DFT results

Calculations on dissociative electron ionisation of an isolated WCl$_{4}$Br molecule into WCl$_{3}$Br⁺, atomic chlorine and 2 outgoing electrons with B2GP-PLYP-D3(BJ)//ωB97X-D3(BJ) (remark: not checked against measurements) yield a thermochemical threshold at 0 K of 10.75 eV.
With r²SCAN-D4//ωB97X-D3(BJ), we obtain for the gas-phase ion-pair dissociation e⁻ + ClCN → CCl⁻ + N⁺ + e⁻ (parent molecule: cyanogen chloride) (remark: not checked against measurements) a thermochemical threshold at 0 K of 21.16 eV.
With PBE0-D3(BJ)//ωB97X-D3(BJ), we obtain for the gas-phase dissociative electron attachment e⁻ + ZnEt(SMe) → Zn(SMe)⁻ + C2H5 (remark: not checked against measurements) a thermochemical threshold at 0 K of 1.12 eV.
Calculations on the gas-phase ion-pair formation e⁻ + Mo(acac)2 → Mo(acac)⁺ + acac⁻ + e⁻ (acac: acetylacetonato) with ωB97M-V//ωB97X-D3(BJ) (remark: not checked against measurements) yield a thermochemical threshold at 0 K of 8.08 eV.
With B2GP-PLYP-D3(BJ)//ωB97X-D3(BJ), we obtain for the gas-phase dissociative electron attachment e⁻ + Sn(iPr)(NMe2) → Sn(NMe2)⁻ + iPr (remark: not checked against measurements) a thermochemical threshold at 0 K of 1.48 eV.
With CCSD(T)//ωB97X-D3(BJ), we obtain for the gas-phase ion-pair formation e⁻ + styrene → Ph⁻ + C2H3⁺ + e⁻ (remark: not checked against measurements) a thermochemical threshold at 0 K of 12.45 eV.
Calculations on the gas-phase EI fragmentation pathway BiOCl + e⁻ → BiO + Cl⁺ + 2e⁻ with ωB97M-V//ωB97X-D3(BJ) (remark: not checked against measurements) yield a thermochemical threshold at 0 K of 15.85 eV.
Calculations on the SiCl$_{2}$I⁻ + Cl dissociation channel of electron attachment to an isolated SiCl$_{3}$I molecule with PBE0-D3(BJ)//ωB97X-D3(BJ) (remark: not checked against measurements) yield a thermochemical threshold at 0 K of 1.48 eV.
Calculations on the gas-phase EI fragmentation pathway TiF$_{2}$Cl + e⁻ → TiF$_{2}$ + Cl⁺ + 2e⁻ with ωB97M-V//ωB97X-D3(BJ) (remark: not checked against measurements) yield a thermochemical threshold at 0 K of 17.74 eV.
Calculations on the dissociative attachment process e + MoF$_{5}$(OH) → F⁻ + MoF$_{4}$(OH) in the gas phase with B2GP-PLYP-D3(BJ)//ωB97X-D3(BJ) (remark: not checked against measurements) yield a thermochemical threshold at 0 K of 0.20 eV.
Calculations on the gas-phase dissociative ionization e⁻ + InMeI2 → InI2⁺ + CH3 + 2 e⁻ with CCSD(T)//ωB97X-D3(BJ) (remark: not checked against measurements) yield a thermochemical threshold at 0 K of 9.89 eV.
With CCSD(T)//ωB97X-D3(BJ), we obtain for the SBr$_{2}$⁻ + O dissociation channel of electron attachment to an isolated SOBr$_{2}$ molecule (remark: not checked against measurements) a thermochemical threshold at 0 K of 1.95 eV.
With r²SCAN-D4//ωB97X-D3(BJ), we obtain for the Pt(PF$_{3}$)$_{3}$⁺ + PF$_{3}$⁻ channel in the electron-impact ion-pair dissociation of gas-phase Pt(PF$_{3}$)$_{4}$ (remark: not checked against measurements) a thermochemical threshold at 0 K of 9.85 eV.
With r²SCAN-D4//ωB97X-D3(BJ), we obtain for the gas-phase dissociative ionization e⁻ + PH2(SiMe3) → PH(SiMe3) + H⁺ + 2 e⁻ (remark: not checked against measurements) a thermochemical threshold at 0 K of 16.95 eV.
With ωB97M-V//ωB97X-D3(BJ), we obtain for the gas-phase dissociative ionization e⁻ + CF3CHO → CF2CHO⁺ + F + 2 e⁻ (parent molecule: trifluoroacetaldehyde) a thermochemical threshold at 0 K of 13.97 eV.
Calculations on the gas-phase EI fragmentation pathway GeClBr$_{2}$ + e⁻ → GeClBr + Br⁺ + 2e⁻ with r²SCAN-D4//ωB97X-D3(BJ) (remark: not checked against measurements) yield a thermochemical threshold at 0 K of 13.47 eV.